First-principles data

Compound  Space group  System  Theory  Remark  Result
BiLuO2Y  Cmme, no. 67  2:2 superlattice  DFT-HSE06  -  computed Eg 0.0 eV
OsCoSn4  I422  -  MS-PBEl  doubtful: it includes the strain energy of another functional's geometry  E_form 0.0 eV atom⁻¹
ordered Sc0.5Al0.25Ga0.25N  Pm, no. 6  1:1 superlattice  DFT-r2SCAN  -  E_form -1.5 eV atom⁻¹
BiCoGa2La  P4/mmm, no. 123  -  DFT-HSE06  -  computed Eg 0.0 eV